Computed values

r2SCAN predicts that Au<sub>5</sub>PdSn<sub>6</sub> (space group #164) has a ΔE<sub>f</sub> of -0.20 eV per atom.